DFT results

Crystal  Space group  System  expt.  Functional  Remark  Result
BaSCl  C2/m  -  -  r2SCAN  -  CBM effective mass 0.90 m0
GdCuSTe  R$\bar{3}$m  +1% uniaxial strain along [0001]  -  PBEsol  -  lattice parameter a 4.364 angstrom; unit-cell parameter c 33.68 angstrom; density ρ 6.824 g/cc; avg. NN distance r$_{NN}$ 2.645 angstrom; shortest S–neighbor distance in the first coordination shell 2.657 angstrom; longest S bond length in the first coordination shell 2.839 angstrom
CH7N7O4  Pc  -  -  LDA  -  calculated smallest direct gap 2.184 eV
MgAgZn2Se4  Ama2  -  -  PBEsol  -  mean atomic volume 24.0 Å^3/atom
Mn$_2$Ir  C2/m  at 6 GPa  -  PBEsol  -  mean atomic volume 11.5 Å^3/atom
Ga$_4$SSe$_5$  C2/m  -  -  r2SCAN  -  heat of formation -0.46 eV per atom
ZrV$_2$C$_2$  Immm  -  -  PET-MAD-S 1.6 (machine-learned potential)  -  K$_0$ 177 GPa
MnFe6  C2/m  +3% uniaxial strain along [010], other dimensions held  -  N12  not the ground state; doubtful  DOS near E$_F$ (about ±0.2 eV) 1.554 states/eV per atom; spin polarisation of the electronic states near the Fermi level 0.14 %; max. atomic spin moment m$_s$ 1.283 μB
Au2Cu4Sn3  C2/m  -  -  PBEsol  -  DOS near E$_F$ (about ±0.2 eV) 0.299 states/eV per atom
ScBiS$_2$  C2/c  -  -  r2SCAN  -  lattice parameter a 16.94 angstrom; lattice parameter b 3.685 angstrom; unit-cell parameter c 6.394 angstrom; density ρ 5.334 g/cc; avg. NN distance r$_{NN}$ 2.611 angstrom; β angle of the conventional unit cell 97.19 °
InP  Pm-3m  -  InP (F-43m): formation enthalpy = -88.7 kJ/mol (298 K)  MS0  -  heat of formation 0.52 eV per atom
IrCoAl$_2$  P4/mmm  +3% biaxial strain in the (001) plane  -  PET-OMat-S (machine-learned potential)  -  energy difference ΔE with respect to the unstrained lattice 24.57 meV atom⁻¹; mean biaxial stress (tension positive) 9.999 GPa
Zr4Fe2Pt2SbAs3  C2  -4.5% biaxial strain in the (100) plane  -  r2SCAN  -  harmonic average of the effective mass of holes over crystal directions 1.521 m0; energy difference ΔE with respect to the unstrained lattice 66.90 meV atom⁻¹; mean biaxial stress (tension positive) -13.34 GPa
Ti$_2$Ru$_2$CoCuAl$_2$  P$\bar{4}$m2  P-4m2 order with 33% unlike pairs  -  PBEsol  doubtful  energy per atom referenced to the P$\bar{4}$m2-ordered phase with 100% unlike pairs -34.25 meV atom⁻¹
Sc$_2$InAgSe$_4$  P2/m  -  -  LDA  -  mean atomic volume 21.7 Å^3/atom
HfVS$_3$Te  P3m1  +1.5% biaxial strain in the (0001) plane  -  PBEsol  -  DOS near E$_F$ (about ±0.2 eV) 0.437 states/eV per atom; spin polarisation of the electronic states near the Fermi level 74.27 %; max. atomic spin moment m$_s$ 1.221 μB